Simulation summary

Formula; Symmetry; Case; Method; Density of states N(E) averaged over approximately E_F ± 0.4 eV [states/eV per atom]
La3Zn2Ga; Cmmm, no. 65; neutral La monovacancy (V_La) (next to 4 Ga and 4 Zn), 24-atom simulation cell; r2SCAN+SOC; 0.950